* rhombohedral CuScO₂: HSEsol magnetic moment 0.00 μB/atom
* tetragonal Ir4 Re1 (I4/m, tetragonal): r²SCAN magnetic moment 0.00 μB/atom
* triclinic Al3 In4 Mg1 N12 Sb1 Sn1 Zn2 (P1, triclinic): r2SCAN+rVV10 shear modulus 75 GPa
* monoclinic Al2 Co1 Re1 Ta2 (C2/m, monoclinic): r²SCAN largest atomic moment 1.40 μB, magnetisation 0.20 T, size of the spin polarisation at Fermi level 25 %, lead of parallel spins over the best other order 10 meV per magnetic atom
* orthorhombic Cu1 Ge1 O3 (Pmma, orthorhombic): HSE06 (remark: the magnetic order is undecided) magnetic moment 0.00 μB/atom
* Hf3GeB4 (P-6m2), (10-13) surface: r²SCAN surface energy 2.53 J/m2
* Al3AsS3 (Cmc21), (130) surface: r2SCAN+rVV10 surface energy 0.72 J/m2
* (102)-oriented tetragonal F1 Mg1 Sb1 Sr1 surface (P4/nmm, tetragonal): r²SCAN surface energy 0.48 J/m2